Computed values

Crystal, Space group, System, Theory, Substitution energy [eV]
orthorhombic Al₆P₅As, C222, "mercury dopant on an aluminum site (next to 1 As and 3 P), 1-in-24 replacement", MACE-MPA-0 (machine-learned potential), 1.78